Crystal  Space group  System  Method  Remark  Result
HfTi4NbC6  P3m1  -  r2SCAN meta-GGA  -  density of states within about 0.4 eV of the Fermi energy 0.195 states/eV per atom
CrPtO2  C2/m  +1% (010) biaxial strain  DFT (PBEsol)  doubtful: the average over energy may be far from the value at the Fermi level itself, and can even change the other way  density of states within about 0.4 eV of the Fermi energy 0.195 states/eV per atom
Zr8Mo4CN3  P-3m1  at 16 GPa  DFT (PBE)  -  density of states within about 0.4 eV of the Fermi energy 0.852 states/eV per atom
BaSr2Ru3O9  Cmmm  -1.5% biaxial strain in the (100) plane  DFT (PBE)  -  density of states within about 0.4 eV of the Fermi energy 0.564 states/eV per atom; spin polarization P close to the Fermi level -3.08 %; energy difference ΔE with respect to the unstrained lattice 5.654 meV per atom; mean in-plane stress σ∥ (positive = tensile) -4.403 GPa
BaMg14Ga  Amm2  -0.5% (010) biaxial strain  vdW-DF  -  density of states within about 0.4 eV of the Fermi energy 0.458 states/eV per atom
Li3FeN2  Ibam  [010] axis strained by +2.4%, remaining dimensions unchanged  DFT (PBEsol)  -  density of states within about 0.4 eV of the Fermi energy 0.364 states/eV per atom; spin polarization P close to the Fermi level -34.61 %; maximum spin magnetic moment on a single atom 0.708 μB; energy difference ΔE with respect to the unstrained lattice 3.096 meV per atom; uniaxial stress σ (positive in tension) 5.540 GPa
TaW3Si8  I4/mmm  -  r2SCAN meta-GGA  -  density of states within about 0.4 eV of the Fermi energy 0.213 states/eV per atom
MnPtSe2  P-3m1  -  DFT (PBE)  -  density of states within about 0.4 eV of the Fermi energy 0.654 states/eV per atom; maximum spin magnetic moment on a single atom 3.721 μB
W2GeSiO8  Cmmm  at the lattice parameters of Hf2GeSiO8  DFT (PBE)  -  density of states within about 0.4 eV of the Fermi energy 0.226 states/eV per atom
ordered W0.5Mo0.5Si2  Cmme  +2% (010) biaxial strain  rVV10  -  density of states within about 0.4 eV of the Fermi energy 0.123 states/eV per atom
VW2MoS8  P-6m2  at the lattice parameters of NbW2MoS8  PBE+D3(BJ)  -  density of states within about 0.4 eV of the Fermi energy 0.151 states/eV per atom; spin polarization P close to the Fermi level -25.45 %; maximum spin magnetic moment on a single atom 0.761 μB
Sc5YN6  C2/m  -  RPBE  -  density of states within about 0.4 eV of the Fermi energy 0.036 states/eV per atom
AgSbOS  P3m1  -  PBE+D3(BJ)  -  density of states within about 0.4 eV of the Fermi energy 0.267 states/eV per atom
Cs2Rb2NBr  Pm  on the lattice of Cs2Rb2NCl  WC  doubtful  density of states within about 0.4 eV of the Fermi energy 0.234 states/eV per atom
PdNi6Cu2Sn3  P-3m1  at 6 GPa  r2SCAN meta-GGA  -  density of states within about 0.4 eV of the Fermi energy 0.518 states/eV per atom
VFe2Sn  I4/mmm  +1% (100) biaxial strain  DFT (PBE)  -  density of states within about 0.4 eV of the Fermi energy 0.774 states/eV per atom; maximum spin magnetic moment on a single atom 1.504 μB; energy difference ΔE with respect to the unstrained lattice 2.340 meV per atom; mean in-plane stress σ∥ (positive = tensile) 2.823 GPa
SrSiSb  R3  -  TPSS  -  density of states within about 0.4 eV of the Fermi energy 0.434 states/eV per atom
PbSi2S  Cm  -  r2SCAN+rVV10  -  density of states within about 0.4 eV of the Fermi energy 0.244 states/eV per atom
HfMo3O8  Immm  -  DFT (PBE)  -  density of states within about 0.4 eV of the Fermi energy 0.403 states/eV per atom; spin polarization P close to the Fermi level 65.96 %
Mo4GaSe8  F-43m  +0.8% biaxial strain in the (001) plane  DFT-LDA  doubtful  density of states within about 0.4 eV of the Fermi energy 0.389 states/eV per atom
InAgO  Cmme  -  rSCAN  -  density of states within about 0.4 eV of the Fermi energy 0.132 states/eV per atom
NbSiC2  P3m1  [1-100] axis strained uniaxially by +0.75%  DFT (PBE)  -  density of states within about 0.4 eV of the Fermi energy 0.411 states/eV per atom
HfTi3Se5O3  Pmm2  -  r2SCAN meta-GGA  -  density of states within about 0.4 eV of the Fermi energy 0.215 states/eV per atom
Ga3N2P  P3m1  (0001) biaxial strain, ε∥ = -3%, ε⊥ = 0  r2SCAN meta-GGA  -  density of states within about 0.4 eV of the Fermi energy 0.059 states/eV per atom
Nb2WMoS8  P3m1  -  r2SCAN meta-GGA  doubtful  density of states within about 0.4 eV of the Fermi energy 0.340 states/eV per atom
PbSi5Ge6  P3m1  +1.5% uniaxial strain along [0001]  DFT (PBE)  -  density of states within about 0.4 eV of the Fermi energy 0.153 states/eV per atom; energy difference ΔE with respect to the unstrained lattice 2.013 meV per atom; uniaxial stress σ (positive in tension) 1.602 GPa
TaSiC2  P3m1  at 1.5 GPa  LAK  -  density of states within about 0.4 eV of the Fermi energy 0.266 states/eV per atom
hexagonal Mg2Ni  -  +0.5% (11-20) biaxial strain  DFT (PBEsol)  -  density of states within about 0.4 eV of the Fermi energy 0.500 states/eV per atom; energy difference ΔE with respect to the unstrained lattice 0.360 meV per atom; mean in-plane stress σ∥ (positive = tensile) 0.709 GPa
CsTe2O6  Fd-3m  -  r2SCAN+D4  -  density of states within about 0.4 eV of the Fermi energy 0.059 states/eV per atom
Pb8Sb4OH2  I4/mmm  -  DFT (PBEsol)  -  density of states within about 0.4 eV of the Fermi energy 0.288 states/eV per atom
W3VS8  P-6m2  -2.25% (0001) biaxial strain  r2SCAN meta-GGA  -  density of states within about 0.4 eV of the Fermi energy 0.102 states/eV per atom; spin polarization P close to the Fermi level -31.86 %; maximum spin magnetic moment on a single atom 0.871 μB
InB3N4  C2/m  on the lattice of GaB3N4  r2SCAN+D3(BJ)  -  density of states within about 0.4 eV of the Fermi energy 0.066 states/eV per atom